DFT results

InCrF6(10-14) (space group R-3), F termination above F and InCrF2
functional: r2SCAN+U
occupied surface-state energy referenced to the valence band top: 0.67 eV
surface LUMO depth below the bulk conduction band minimum: 0.16 eV
mean of the two principal surface stresses (tension positive): 0.3 N/m

MgCdSe2 (space group R3m), N_Se, at (0, 0, 0.37) on Wyckoff site 3a, growth optimized to form this defect
functional: r2SCAN+rVV10 with HSE06 band edges
remark: further charges may be stable
formation energy with the Fermi level at midgap: 2.35 eV

BeZnGe2As4 (space group I-42m), V_Zn
functional: r2SCAN with HSE06 band edges
number of unpaired electrons per defect of charge 0: 0.00
number of unpaired electrons per defect of charge -1: 1
number of unpaired electrons per defect of charge -2: 0.00

NdBi2O4Br (space group P4/mmm), V_Nd
functional: r2SCAN with HSE06 band edges
remark: further charges may be stable; 4f levels left out
(2+/2−) transition level above the valence band: 0.80 eV
(2+/2−) transition level below the conduction band: 1.34 eV
(2−/3−) triple acceptor level above the valence band: 0.96 eV
(2−/3−) triple acceptor level below the conduction band: 1.18 eV